- Mn4Co3Ni in I4/mmm, (100) surface plane, 8.0 Å film: r²SCAN work function 4.4 eV
- NaO3 in Imm2, (100) surface, 9.3 Å film: r²SCAN mean distance to the nearest neighbour 1.597 Å, distance between the film's outermost nuclei 8.014 Å, shortest distance between two atoms 1.328 Å
- Mg2Y3Ag in P4/mmm, Vac_Ag^{0} center, 24-atom cell: GGA-PBEsol density of states within about 0.4 eV of the Fermi level 1.049 states/eV per atom
- Nb3Ru4Al in P4/mmm, (110) surface plane, 4.3 Å film: r²SCAN density of states within about 0.2 eV of the Fermi level 0.799 states/eV per atom
- tetragonal scheelite lutetium orthoniobate, (001) surface plane, 10.7 Å film: HISS ionization potential 9.1 eV
- ordered HfS1.5Te0.5 in C2/m, 2D form, 2 layers: HSE06+D3 cleavage energy 0.3 J/m²
- ordered Hg0.8Zn0.2Se in I-4m2, Cd_Zn center, 1 in 5: r²SCAN lattice constant a 4.293 Å, lattice constant c 30.73 Å, mean distance from the doped site to its 4 nearest neighbours 2.672 Å, change in volume per atom 0.912 %
- Hf2GaC in R3m, Sn_Ga center, 1 in 7: HSE density of states within about 0.4 eV of the Fermi level 0.261 states/eV per atom
- CrRh8 in I4/mmm, (100) surface plane, 8.0 Å film: rev-vdW-DF2 density of states within about 0.2 eV of the Fermi level 1.262 states/eV per atom
- CaSn2O4 in Imma, As_Sn center (2-fold site), 25% As: DD-r2SCANH calculated widest gap near the Fermi level 2.474 eV, calculated gap between filled and empty levels 2.474 eV, net spin moment of the cell 1 μB, largest spin moment on one atom 0.201 μB
- CaPdGa2Ge in I4mm, (100) surface plane, 8.2 Å film: vdW-DF3-opt1 work function 4.1 eV
- AlTaNbW5 in Pm: HSE density of states within about 0.4 eV of the Fermi level 0.455 states/eV per atom, energy of mixing from AlTa2W5 and AlNb2W5 in the Pm structure -0.415 meV/atom
- zinc-blende InSb in F-43m, Hg substituting for In, 1 in 16: r²SCAN substitution energy 0.9 eV
- Li2Cu2TeO6 in C2/m, Hg substituting for Li, 1 in 8: GGA-PBEsol calculated gap between filled and empty levels 0.000 eV
- HfRu2In in P4/mmm: r2SCAN+D3(BJ)-ATM density of states within about 0.4 eV of the Fermi level 0.621 states/eV per atom
- GaAl2As3 in Pmn2_1, (100) surface plane, 12.1 Å film: r²SCAN calculated smallest direct gap 1.634 eV
- triiron silicide (Fe3Si) in P6_3/mmc, In_Si center, 25% In: MVS density of states within about 0.4 eV of the Fermi level 0.601 states/eV per atom, spin polarisation near the Fermi level -40.52 %, net spin moment of the cell 30.27 μB, largest spin moment on one atom 2.635 μB
- Na2Fe2OSe2 in I4/mmm, (100) surface, 10.0 Å film: HSE (remark: doubtful: it includes the strain energy of another functional's geometry) surface energy 0.7 J/m²
- Zr3Co4Si4 in Immm: GGA-PBEsol calculated band gap 0.0 eV
- TaAl in I41/amd: PET-OMAD-S (machine-learned potential) volume 16 Å³ per atom
- IrIn6 in P4/mmm, Ag_Ir center, 1 in 4: SG4 density of states within about 0.4 eV of the Fermi level 0.490 states/eV per atom
- platinum sesquisulfide (Pt2S3) in C2/m, B_S center (site 3 of 3), 1 in 18: r²SCAN density of states within about 0.4 eV of the Fermi level 0.191 states/eV per atom
- Mg3La3Pt2Pd in P-62m, (10-10) surface plane, 6.6 Å film: HSEsol work function 2.8 eV
- YCuSi in P4/nmm, neutral Cu vacancy, 24-atom cell: GGA-PBEsol density of states within about 0.4 eV of the Fermi level 0.435 states/eV per atom
- Nb4CoRh3 in Fmm2: HSE calculated band gap 0.0 eV
- NaMg2AlSeS3 in Cm: HSE calculated band gap 4.1 eV
- Fe6Co2PdNi3 in P2/m, Cu_Co center, 1 in 4: WC density of states within about 0.4 eV of the Fermi level 0.866 states/eV per atom, spin polarisation near the Fermi level -43.66 %, net spin moment of the cell 40.58 μB, largest spin moment on one atom 2.643 μB
- YTaN2 in P63/mmc, (11-20) surface, 6.3 Å film: HSE (remark: doubtful: it includes the strain energy of another functional's geometry) surface energy 2.3 J/m²
- Ag2CdSnS2Se2 in P1: TPSSh calculated band gap 0.9 eV
- La2Ir3PtSn4 in P-4m2, neutral Pt interstitial, 30-atom cell: r2SCAN+D3(BJ)+SOC density of states within about 0.4 eV of the Fermi level 0.579 states/eV per atom
- ordered Sr4As0.5P2.5 in I-4: r²SCAN density of states within about 0.4 eV of the Fermi level 0.856 states/eV per atom
- Na4CdAs2 in R-3m: HSE volume 29 Å³ per atom